r2SCAN run on HfZr2Fe9 (R-3m) finished: states at Fermi level with spin-orbit coupling = 0.41 per eV per atom, cohesive energy with spin-orbit coupling = 5.02 eV/atom
r²SCAN+U run on CaSc2MoO6 (P1) finished: elastic constant (C44) = 73.5 GPa, elastic constant (C55) = 71.0 GPa, elastic constant (C66) = 73.8 GPa, elastic constant (C14) = -4.5 GPa, elastic constant (C15) = 7.1 GPa, elastic constant (C16) = -10.0 GPa
HSE06 run on Li4Ho3SbSe8 (R-3m) (remark: 4f levels left out) finished: computed band gap = 2.14 eV
r2SCAN run on Ba2Pd3InSn4 (P-4m2) finished: quadrupole coupling size (In) = 126 MHz, highest NQR line (In) = 21.1 MHz
r2SCAN run on Ag2PbAlF8 (P-1) finished: nearest neighbours (Al–F) = 1.81 Å, nearest neighbours (Ag–F) = 2.18 Å, nearest neighbours (Pb–F) = 2.44 Å
r2SCAN run on Tm2H4Se (R-3m) finished: electron density of states mass = 1.9 m_e, effective density of conduction states at 300 K = 6.5e+19 per cm³, distance to the next conduction band = 1.18 eV, hole mass = 0.15 m_e, hole density of states mass = 0.23 m_e, effective density of valence states at 300 K = 2.8e+18 per cm³
r2SCAN run on NbPtCu4 (F-43m) finished: interband ε2 (3 eV) = 24, interband ε2 (5 eV) = 8.0
r2SCAN run on BaPdPtSn (R3m) finished: resistivity times mean free path along worst axis = 103 ×10⁻¹⁶ Ω m²